[MS0] NbP2 (C2/m): cell volume per atom = 16 Å3/atom
[optB86b-vdW] Li3CrMo2O6 (C2/m) (remark: not the ground state): electronic density of states near the Fermi level (within about 0.4 eV) = 0.223 states/eV per atom, spin polarization near the Fermi level = -10.78 %, highest spin moment of any atom = 2.115 μB
[DFT-PBEsol] WScB2 (Amm2): electron-phonon resistivity at 300 K = 15 μΩ-cm
[vdW-DF3-opt1] YScCdAg (F-43m): formation energy from the elements = -0.3 eV/atom
[DFT (LDA)] RuCuBi2O6 (R3) (remark: not the ground state): electronic density of states near the Fermi level (within about 0.2 eV) = 0.749 states/eV per atom, spin polarization near the Fermi level = -5.16 %, highest spin moment of any atom = 0.327 μB
[DFT-r2SCAN] MoBa3O6 (R-3): cell volume per atom = 18 Å3/atom
[DFT-PBEsol] SnKP (R3m): minimum optical phonon frequency ω_min at the Γ point (imaginary modes negative) = 94.44 1/cm
[PET-OMat-S (machine-learned potential)] GaCd2PN4 (Pmn2_1): formation energy from the elements = -0.2 eV/atom
[DFT-HSE06] CrMo3Ru2 (R-3m) (remark: doubtful): electronic density of states near the Fermi level (within about 0.2 eV) = 0.518 states/eV per atom
[r²SCAN-L] Ta2VFe3 (R-3m) (remark: doubtful: it includes the strain energy of another functional's geometry): formation energy from the elements = -0.2 eV/atom
[DFT-PBEsol] Ga3AgAs2Te2 (P-4m2), lattice parameters set to AgAl3As2Te2 values: minimum optical phonon frequency ω_min at the Γ point (imaginary modes negative) = 28.42 1/cm
[HSEsol] ZnCdTi4O10 (Amm2) (remark: doubtful): effective mass of electrons = 1.41 m₀
[DFT-r2SCAN] Sc2AsTe (P6_3/mmc), -2% equibiaxial strain in (0001): unit-cell parameter a = 3.897 Å, lattice constant c = 13.55 Å, crystallographic density Dx = 5.449 g/cm³, average nearest-neighbor distance = 2.752 Å, shortest bond length from Te to its first coordination sphere = 2.964 Å, longest Te–neighbour distance in the first coordination sphere = 2.964 Å
[DFT-PBEsol] ZrTi5C6 (P-3m1): electronic density of states near the Fermi level (within about 0.4 eV) = 0.164 states/eV per atom
[PBEsol+DMFT] MoW3 (Immm): largest long-lived d-shell local moment in the paramagnetic state = 0.056 μB, largest instantaneous d-shell moment m_inst = 1.714 μB, mass enhancement m*/m = 1.027
[PET-OMat-S (machine-learned potential)] Ag2Sr4N (I4/mmm): minimum optical phonon frequency ω_min at the Γ point (imaginary modes negative) = 52.67 1/cm